First-principles data

Formula; Space group; Theory; DOS within ~0.2 eV of EF [states/eV per atom]
In3AlN3Sb; Pm; PBEsol; 0.161